Simulation summary

formula; space group; case; experiment; method; result
Cd2Zn4S3Se3; P3m1; +1% biaxial strain in the (10-10) plane; -; Stillinger-Weber (force field); lowest zone-center optical phonon frequency (negative if imaginary) 40.96 1/cm
EuPdGe3; I4mm; on the lattice of EuNiGe3; -; SevenNet-l3i5 (machine-learned potential); lowest zone-center optical phonon frequency (negative if imaginary) 48.99 1/cm
Al1 Br6 Rh1; C2; in the RhAlCl6 lattice; -; rVV10; lowest zone-center optical phonon frequency (negative if imaginary) 81.73 1/cm
At4 La4 S1 Se3; Cm; -; -; rVV10; lowest zone-center optical phonon frequency (negative if imaginary) 36.77 1/cm
Al3 Co2 Pd1; P4/mmm; -; -; r²SCAN; lowest zone-center optical phonon frequency (negative if imaginary) 103.5 1/cm
ilmenite-type zinc metastannate; -; -; -; r²SCAN; "lowest zone-center optical phonon frequency (negative if imaginary) 118.4 1/cm; average high-frequency dielectric constant 4.254; directionally averaged long-wavelength refractive index 2.063; birefringence Δn (ne − no) -0.071"
Cu1 Ge1 Ti2; P4/mmm; ε_biax = -0.5% in the (001) plane; -; HSE; lowest zone-center optical phonon frequency (negative if imaginary) 130.0 1/cm
Mo1 Ta2 W4; R-3m; -0.8% uniaxial strain parallel to [0001]; -; PET-MAD-S 1.6 (machine-learned potential); lowest zone-center optical phonon frequency (negative if imaginary) 115.7 1/cm
Ge2 Te3; R-3m; -; -; LDA; lowest zone-center optical phonon frequency (negative if imaginary) 60.99 1/cm
Hg2 S2 Te3 Zn3; R3m; -; -; r²SCAN; lowest zone-center optical phonon frequency (negative if imaginary) 18.23 1/cm
Cs2AgCl; Cmcm; -; -; GGA-PBEsol; lowest zone-center optical phonon frequency (negative if imaginary) 17.22 1/cm
Al1 N2 Ti1; I4_1/amd; -; -; GGA-PBEsol; "lowest zone-center optical phonon frequency (negative if imaginary) 239.5 1/cm; ρph(300 K) in the ab plane 11.45 μΩ·cm; phonon-induced electrical resistivity in the c direction at 300 K 39.73 μΩ·cm; λ 0.405; mean free path le of conduction electrons at 300 K 9.613 nm"
mercury peroxide (HgO2); Pa-3; -; -; GGA-PBEsol; lowest zone-center optical phonon frequency (negative if imaginary) 36.42 1/cm
LuAP (LuAlO3); P2_1/m; -; -; LDA; lowest zone-center optical phonon frequency (negative if imaginary) 81.19 1/cm
Ir1 Ni3 Ru5; P31m; -; -; GGA-PBEsol; lowest zone-center optical phonon frequency (negative if imaginary) 113.0 1/cm
cesium borohydride (CsBH4); F-43m; -; CsBH4 (Fm-3m): refractive index = 1.498 (at 589 nm); GGA-PBEsol; "lowest zone-center optical phonon frequency (negative if imaginary) 153.9 1/cm; average high-frequency dielectric constant 2.454; directionally averaged long-wavelength refractive index 1.567; birefringence Δn (ne − no) 0.000"
V2AlC MAX phase; P63/mmc; +1.5% uniaxial strain along [1-100]; -; HSE; lowest zone-center optical phonon frequency (negative if imaginary) 114.8 1/cm
Pb5GeSn4; I-4m2; at 4 GPa; -; LDA; lowest zone-center optical phonon frequency (negative if imaginary) 15.10 1/cm
Al1 Ga1 Mg4 Pd2; P-6m2; -; -; GGA-PBEsol; lowest zone-center optical phonon frequency (negative if imaginary) 82.21 1/cm
Al5 P1 Sb4; I-4; ε_biax = -2.4% in the (001) plane; -; r²SCAN; "lowest zone-center optical phonon frequency (negative if imaginary) 86.93 1/cm; average lattice thermal conductivity at 300 K 33.33 W/m·K; κph(300 K) perpendicular to the c axis 32.48 W/m·K; κL,c(300 K) 35.03 W/m·K; orientation-averaged phonon thermal conductivity at 300 K for isotopically pure material 34.01 W/m·K"
Ba3NiO4; R-3c; -2.4% uniaxial strain along [11-20]; -; GGA-PBEsol; lowest zone-center optical phonon frequency (negative if imaginary) 56.53 1/cm
CdBe2STe2; C222; -; -; PET-OMAD-S (machine-learned potential); lowest zone-center optical phonon frequency (negative if imaginary) 30.17 1/cm
Cs2ZnTiTe4; I-42m; -; -; HSE; lowest zone-center optical phonon frequency (negative if imaginary) 30.61 1/cm
Ag2 Cd1 Pb1 S2 Se2; Fmm2; applied [100]–[010] shear of +1.2%; -; GGA-PBEsol; lowest zone-center optical phonon frequency (negative if imaginary) 30.89 1/cm
Li1 Pd7; Fm-3m; -; -; r²SCAN; lowest zone-center optical phonon frequency (negative if imaginary) 93.05 1/cm
Ga5In3Sb8; P3m1; -; -; MACE-MPA-0 (machine-learned potential); lowest zone-center optical phonon frequency (negative if imaginary) 20.32 1/cm
Cu2 K1 Na1 Se2; P-3m1; ε_biax = -2% in the (0001) plane; -; GGA-PBEsol; lowest zone-center optical phonon frequency (negative if imaginary) 49.73 1/cm
Hf2 N2 Te1; Immm; -; -; GGA-PBEsol; lowest zone-center optical phonon frequency (negative if imaginary) 23.47 1/cm
wurtzite CdSe; P63mc; +1.5% uniaxial strain along [11-20], other dimensions held; -; r²SCAN; lowest zone-center optical phonon frequency (negative if imaginary) 35.14 1/cm
Ba5 Se4 Te1; Immm; -; -; MACE-MPA-0 (machine-learned potential); lowest zone-center optical phonon frequency (negative if imaginary) 46.80 1/cm
In3AlPAs3; R3m; -3% uniaxial strain along [1-100]; -; HSE; lowest zone-center optical phonon frequency (negative if imaginary) 38.68 1/cm
wolframite-type scandium niobate; -; -2% uniaxial strain parallel to [001]; -; r²SCAN; "lowest zone-center optical phonon frequency (negative if imaginary) 141.8 1/cm; average high-frequency dielectric constant 4.972; directionally averaged long-wavelength refractive index 2.230"